DFT results

According to HSE06 on r2SCAN geometries, an O atom (neighbours Ga at 1.86 Å (which has 5 O), Zn at 1.96 Å (4 O), In at 2.29 Å (5 O); H at 2.18 Å; 2.18 Å from the defect) at interstitial H (charge 0; as H on metal; nearest metals Zn at 1.9 Å, Ga at 2.7 Å, Ga at 3.0 Å, Ga at 3.2 Å and Zn at 3.4 Å) in amorphous In-Ga-Zn-O (In:Ga:Zn = 1:2:1) (remark: a learned potential made the glass; the structure isn't a minimum in HSE06; this form is never the stable one in HSE06) has a net s spin on the atom (in its PAW sphere) of 0.008 electrons and a net p spin on the atom (in its PAW sphere) of 0.130 electrons.
At the HSE06 on r2SCAN geometries level, an O atom (bonded to 1 In, 1 Ga and 1 Zn at 1.81 to 2.12 Å) in low-density a-InGaZnO4 (ρ = 5.53 g/cm³) (non-defective cell, melt-quench realization 6) (remark: such values missed their lab check; a learned potential made the glass) shows a quadrupole coupling C_Q of ¹⁷O of 4.34 MHz.
According to HSE06, Au incorporated on the Ga sublattice in GaN (spin state with total moment 3 μB for defect charge +1 and 2 μB for defect charge 0) (remark: such energies were too low in their lab check) has a vertical emission energy if radiative (electron capture at charge +1) of 1.96 eV, a vertical photoionization energy (electron release from charge 0) of 2.83 eV, a vertical emission energy if radiative (hole capture at charge 0) of 0.38 eV and a vertical photoionization energy (hole release from charge +1) of 1.25 eV.
According to ωB97M-V//ωB97X-D3(BJ), the gas-phase abstraction Rh(acac)(cod) + H → Rh(cyclo[CH2CH2CHCHCH2CHCHCH])(acac) + H2 (acac: acetylacetonate, cod: 1,5-cyclooctadiene) (remark: this method missed its lab check on transition metals' reaction enthalpies) has a reaction enthalpy at 298 K of -61.9 kJ/mol, a Gibbs energy of reaction at 100 °C and 1 bar of -74.6 kJ/mol, a Gibbs energy of reaction at 200 °C and 1 bar of -78.2 kJ/mol, a Gibbs energy of reaction at 300 °C and 1 bar of -81.9 kJ/mol and a Gibbs energy of reaction at 400 °C and 1 bar of -85.6 kJ/mol.
According to DD-PBE0, a-In-Zn-O (In:Zn = 1:3) containing an O_i defect (at a site where it rests at charge 0 as a peroxide ion, with O bonded to Zn at 2.12 Å, In at 2.16 Å, and O bonded to Zn at 1.99 Å, Zn at 2.04 Å, Zn at 2.13 Å) (remark: a learned potential made the glass; not checked against measurements, and a related check on crystals missed; one site in one model) has a transition level below conduction band (0/-2) of 0.96 eV and a transition level above valence band (0/-2) of 1.82 eV.
At the RPBE//rev-vdW-DF2 level, the surface step cyclo[C(CHCH2)CHCHCHCH]* → cyclo[C(CCH2)CHCHCHCH]* + H* on the Ru/Si-terminated CsCl-type RuSi(110) surface (remark: not checked against measurements) shows a reaction energy (each species adsorbed separately) of 0.70 eV.
At the PBEsol level, a random distribution of aluminum vacancies in cubic PtAl [P213] (Al-site fraction 12%, overall site fraction 6.2/100) shows a typical distance from Al to the nearest Al of 2.94 Å, a typical distance from Al to the nearest Pt of 2.54 Å and a typical distance from Pt to the nearest Pt of 2.93 Å.
At the transition-state theory on r2SCAN+rVV10 level, the reaction O-H* + Mn(EtCp)2 → O-Mn(EtCp)* + EtCpH (first ligand exchange) on alpha-cristobalite SiO2 (101) surface, single silanol coverage 4.9 /nm² (1.63 nm² surface cell) (remark: this method missed its lab check on barriers; a higher saddle may lie on the way; a spin crossing wasn't calculated; the products lie above the transition state) shows a log10 of the rate constant of crossing the barrier in s⁻¹ (from the adsorbed state, 100 °C) of 6.8, a log10 of the rate constant of crossing the barrier in s⁻¹ (from the adsorbed state, 200 °C) of 8.3, a log10 of the rate constant of crossing the barrier in s⁻¹ (from the adsorbed state, 300 °C) of 9.3 and a log10 of the rate constant of crossing the barrier in s⁻¹ (from the adsorbed state, 400 °C) of 10.0.
At the PBE0-D3(BJ) level, the gas-phase reaction TaHCl4 → TaCl4 + H shows a Ta-H distance to the leaving ligand in the reactant of 1.722 Å, a total Wiberg-Mayer bond order to the leaving ligand of 0.84, a relaxed force constant of the bond that breaks of 228 N/m, a Bader charge on the leaving ligand in the reactant of -0.34 e and an electronic dissociation energy to unrelaxed fragments of 286 kJ/mol.
According to r2SCAN-D4/SMD//B3LYP-D4, the aqueous cleavage of the Ge-F bond of [GeF5-F]²⁻ by OH⁻ (3 further explicit waters, etchant at 1 mol/L, dissociative path) (remark: this method missed its lab check; no saddle was found, so a constrained structure stands in for it; continuum solvation is poor at so high a charge) has a Gibbs energy of the first transition state relative to the separated reactants (Ge-F breaks, 25 °C) of 133.3 kJ/mol and a Gibbs energy of the second transition state relative to the separated reactants (Ge-O forms and H transfer, 25 °C) of 137.2 kJ/mol.
According to r2SCAN+rVV10, a single copper adatom on W(110) whose surface layer is a quarter Ti (remark: this method missed its lab check on metal adatoms; the added element's arrangement is assumed) has an adsorption energy from the free atom (negative if bound) of -4.012 eV.
According to scalar-relativistic PBE0, an isolated O⁰–Ba⁰ atom pair (lowest electronic state found, relative to the separated-atom limit) (remark: not checked against measurements) has an interaction energy (0.2 Å apart) of 8061.1 eV, an interaction energy (0.25 Å apart) of 4960.1 eV, an interaction energy (0.3 Å apart) of 3276.8 eV, an interaction energy (0.35 Å apart) of 2283.2 eV, an interaction energy (0.4 Å apart) of 1632.5 eV and an interaction energy (0.45 Å apart) of 1181.1 eV.
At the optB88-vdW//r2SCAN+rVV10 level, bis(acetylacetonato)dioxomolybdenum adsorbed on hydroxylated monoclinic ZrO2(-111) with 4.5 bridging OH nm⁻² (1.33 nm² supercell) (remark: not checked against measurements; includes a rearrangement of the surface) shows a molecular adsorption energy (negative if bound) of -2.02 eV.
According to HSE06, a threefold-coordinated C atom on a top-layer Si site (three C neighbors, one dangling bond) near the polar 4H-SiC/SiO2 interface in model 4 (0.9 Å into the 4H-SiC from interface 1, the Si face, (0001), of 4H-SiC against SiO2, total charge +1, reaction: C-H + H on an anion → bare C + H2) (remark: one path at one site in one model; this method missed its lab check) has an energy of the transition state relative to the neutral dangling bond alone, H2 in the gas and a hole at the valence edge of 4H-SiC of -0.36 eV and an energy of the final state relative to the neutral dangling bond alone, H2 in the gas and a hole at the valence edge of 4H-SiC of -1.32 eV.
At the a collision-limit estimate on ωB97M(2)//PBE0-D3(BJ) level, the gas-phase reaction InH3(NCMe) → InH3 + MeCN (NCMe: acetonitrile) (remark: not checked against measurements) shows a log10 of an upper bound on the high-pressure rate constant in s⁻¹ (200 °C) of 9.9, a log10 of an upper bound on the high-pressure rate constant in s⁻¹ (300 °C) of 11.0 and a log10 of an upper bound on the high-pressure rate constant in s⁻¹ (400 °C) of 11.7.
At the PBEsol (partly with r2SCAN force constants) + T-matrix and Boltzmann transport level, Zr incorporated on the Hf sublattice in monoclinic HfO2 (charge state 0, defect concentration 1×10²⁰ cm⁻³, orientational average) (remark: the same calculation in r2SCAN missed its lab check; the host's anharmonic force constants fit less well than usual) shows a lattice thermal conductivity at 300 K (free paths limited by boundaries to 20 nm) of 5.19 W/(m K), a lattice thermal conductivity at 300 K (free paths limited by boundaries to 100 nm) of 8.17 W/(m K) and a lattice thermal conductivity at 300 K (free paths limited by boundaries to 1000 nm) of 11.4 W/(m K).
According to PBEsol, Al-substituted Ti site in an a-HfO2 stack with TiN(111) electrodes on both sides and 5.2 more O per square nanometre (interface 1, first electrode layer from the oxide, 3 nitrogen and 3 oxygen neighbours, N = 8.6×10¹³ cm⁻²) (remark: one site in one model) has a Bader charge of the Al atom of 2.51 e.
According to rev-vdW-DF2, CHCO_ads on ruthenium (10-11) has a net Bader charge on the adsorbate of -0.94 e, a work function change on adsorption (one adsorbate per 0.93 nm²) of -0.20 eV and a highest harmonic wavenumber of the adsorbate of 2992 cm-1.
According to B2GP-PLYP-D3(BJ)//ωB97X-D3(BJ), the gas-phase dissociative electron attachment e⁻ + GaCl(PH3) → Ga(PH3) + Cl⁻ (remark: not checked against measurements) has a thermochemical threshold energy at 0 K of 1.15 eV.
According to PBEsol, polar o-HfO2 with 6.25% of the cations replaced by Gd and 1.56% of the O sites left vacant as compensation ((001) film, -2% biaxial strain, Hf30Gd2O63 SQS cell, single domain, axis 1 = long axis, axis 3 ∥ P (fluorite reference)) (remark: not checked against measurements) has a piezoelectric constant d33,f of a clamped film (along its normal) of -2.11 pm/V.
According to r2SCAN-D4//ωB97X-D3(BJ), the pre-reaction complex of the gas-phase ligand exchange AlH(CH3)2 + Al(C2H5)3 → Al(C2H5)(CH3)2 + AlH(C2H5)2 (total electron spin 0) (remark: not checked against measurements) has an enthalpy at 298 K relative to the separated reactants of -100.2 kJ/mol.
According to r2SCAN+rVV10, a slab model of the monoclinic Hf0.5Zr0.5O2 (-111) surface (P21/c, free-standing, 5 cation layers) (Hf/Zr in alternate layers, double-sided adsorption, 4 HF per side, cell area 44 Å²) (remark: not checked against measurements; sensitive to the arrangement of H; the k-mesh can miss a band edge) has an ionisation energy (face with the higher vacuum level) of 6.86 eV, an ionisation energy (face with the lower vacuum level) of 6.76 eV, an electron affinity (face with the higher vacuum level) of 2.51 eV, an electron affinity (face with the lower vacuum level) of 2.41 eV and a calculated band gap (counting any surface states) of 4.3 eV.
According to RPBE//rev-vdW-DF2, CrB-type ScSi has a harmonic enthalpy of formation at 298 K of -0.808 eV/atom.
At the LDA level, tetragonal Hf0.5Zr0.5O2 in P42/nmc with Y at 6.25% and Sc at 6.25% of the cation sites and O vacancies at 3.12% of the O sites for charge neutrality (0 GPa, Hf14Zr14Y2Sc2O62 quasirandom supercell, single configuration) (remark: the same calculation in r2SCAN+rVV10 missed its lab check) shows a mean static permittivity (at fixed strain) of 31.9, a lowest principal static permittivity (at fixed strain) of 22.7, a middle principal static permittivity (at fixed strain) of 34.7 and a highest principal static permittivity (at fixed strain) of 38.4.
At the r2SCAN+rVV10 level, wurtzite GaN with 12.5% Li and 12.5% Ta on the cation sublattice (zero external stress, random alloy modelled by one Ga36Li6Ta6N48 SQS, no domain walls) (remark: not checked against measurements) shows a piezoelectric constant e31 of -0.56 C/m², a piezoelectric constant e15 of -0.22 C/m² and a piezoelectric constant e31,f of a clamped film of -0.48 C/m².
At the r2SCAN-D4/SMD//B3LYP-D4 level, Ge–O bond scission by H3PO4 in water for Ge(GeH3)3–OH (a cluster model of Ge) (3 extra explicit H2O, [etchant] = 1 M, associative pathway) (remark: this method missed its lab check; no saddle was found, so a constrained structure stands in for it) shows a Gibbs energy of the first transition state relative to the separated reactants (Ge-O forms, 25 °C) of 54.2 kJ/mol.
At the RPBE on rev-vdW-DF2 geometries level, Sc adatom on a free-standing 1H-NbS2 monolayer with a V_S2 column vacancy (top and bottom S of the same column missing) (remark: the same calculation in r2SCAN+rVV10 missed its lab check; a lower state that displaces an atom of the sheet isn't counted; a site away from the opening is lower) shows a binding energy (at its deepest site, against the free atom, positive if bound) of 5.47 eV and an energy relative to an adatom on the pristine sheet (at its deepest site) of 0.68 eV.
At the ωB97M-V//ωB97X-D3(BJ) level, the reaction H2CS(g) → HCS(g) + H(g) (remark: not checked against measurements) shows a bond dissociation energy at 0 K of 3.92 eV.
According to RPBE//r2SCAN+rVV10, the reaction OH(surface) + 1/2 F2(g) → F(surface) + 1/2 O2(g) + 1/2 H2(g) on hydroxylated rutile SnO2(110), with 4.7 terminal OH and 4.7 bridging OH per nm², after replacing 0.8 OH per nm² by F (1.29 nm² cell) (remark: not checked against measurements; sensitive to the slab's thickness) has a mean reaction energy (from zero up to this coverage) of -0.65 eV.
At the r2SCAN-D4//PBE0-D3(BJ) level, the gas-phase reaction SiHCl3 → SiCl2 + HCl (remark: not checked against measurements) shows a reaction enthalpy at 298 K of 243.2 kJ/mol.
At the r²SCAN level, an O atom (bonded to 2 In and 2 Zn; 3.11 Å from the defect) at interstitial H (charge -1; as a hydroxyl; nearest metals Ga at 2.4 Å, Zn at 2.6 Å, Zn at 2.6 Å, In at 2.8 Å and Ga at 2.9 Å) in amorphous In-Ga-Zn-O (In:Ga:Zn = 2:2:1) (remark: not checked against measurements; a learned potential made the glass; it may ionize in a larger cell; metals trap two of the electrons, and in HSE06 such forms are almost never as stable as charge +1; without the cell's charged background, about 0.2 eV higher per unit of positive charge; with the core hole its sign may differ) shows an initial-state O 1s binding-energy shift (relative to its element's mean in the defect-free film) of -0.16 eV and an initial-state O 1s binding-energy shift (relative to the same atom without the defect) of 0.01 eV.
According to ωB97M-V//r2SCAN+rVV10, the ligand transfer F* + SiCl2(CH3)2 → Cl* + SiFCl(CH3)2, which hands Cl to a top Al atom (originally bonded to 4 F and 2 O) on amorphous AlOF (1.39 nm² cell) (remark: r2SCAN+rVV10 missed its lab check on barriers; a higher saddle may lie on the way; one site of one small amorphous model; the barrier may be largely the molecule's release from another site; the starting site has a lower form) has an activation barrier (from the adsorbed state) of 1.19 eV, a transition-state energy (relative to the separated reactants) of 0.37 eV, a reverse barrier (from the adsorbed products) of 1.68 eV and an overall barrier (largest rise from any state to a later one, desorption included) of 1.19 eV.